* Ti2Fe4GeSi (P4/mmm): r2SCAN meta-GGA heat of formation -0.41 eV/atom
* Hg2GeTe2Se2 (C2): r2SCAN+rVV10 magnetic moment per atom 0.00 μB/atom
* W2Os (P42/mnm), (001) surface, slab: large: r2SCAN meta-GGA DFT-r2SCAN H2O adsorption energy -1.01 eV, DFT-r2SCAN NH3 adsorption energy -1.37 eV, adsorption energy of H2O relative to that of NH3 at the r²SCAN level 0.35 eV
* Lu3ScCr6O24 (C2): r2SCAN meta-GGA V/N 13.1 Å³/atom
* NiIr2Ge6 (P4/mbm), (001) surface: RPA, on RPBE's structures RPA adsorption energy of CO -1.03 eV
* Ta3CoGe2C (Fd-3m): r2SCAN meta-GGA G 126 GPa, E 320 GPa
* EuCuSnGe24Si32P5 (P1): r2SCAN meta-GGA heat of formation 0.02 eV/atom
* HfTiN2 (P63/mmc), (10-16) surface: r2SCAN meta-GGA surface energy γ 2.07 J/m^2